Computed values

- CoSi$_{2}$ (Fm$\bar{3}$m, No. 225), Ar atom occupying a Co lattice site (Ar$_{\mathrm{Co}}$): RPBE (remark: not checked against measurements) ΔE$_{f}$ relative to the most stable Ar site (Co-rich limit set by E$_{f}$ = 0 for a native defect) 0.02 eV, ΔE$_{f}$ relative to the most stable Ar site (Si-rich limit set by E$_{f}$ = 0 for a native defect) 0.00 eV, E$_{f}$ − E$_{f}$,min for Ar sites at mid-range chemical potentials 0.00 eV
- NiAl (Pm$\bar{3}$m, No. 221), Ar atom occupying a Ni lattice site (Ar$_{\mathrm{Ni}}$): RPBE (remark: not checked against measurements) ΔE$_{f}$ relative to the most stable Ar site (Ni-rich limit set by E$_{f}$ = 0 for a native defect) 1.04 eV, ΔE$_{f}$ relative to the most stable Ar site (Al-rich limit set by E$_{f}$ = 0 for a native defect) 0.00 eV, E$_{f}$ − E$_{f}$,min for Ar sites at mid-range chemical potentials 0.13 eV
- RuAl (Pm$\bar{3}$m, No. 221), Ar atom occupying a Ru lattice site (Ar$_{\mathrm{Ru}}$): GGA-PBEsol (remark: not checked against measurements; may not be converged with the cell's size) ΔE$_{f}$ relative to the most stable Ar site (Ru-rich limit set by E$_{f}$ = 0 for a native defect) 0.00 eV, ΔE$_{f}$ relative to the most stable Ar site (Al-rich limit set by E$_{f}$ = 0 for a native defect) 0.00 eV, E$_{f}$ − E$_{f}$,min for Ar sites at mid-range chemical potentials 0.00 eV